intermetallic Sr2Ca6Ir(111) slab (Fm-3m, No. 225), 6.5 Å film; r2SCAN+SOC; workfunction 2.71 eV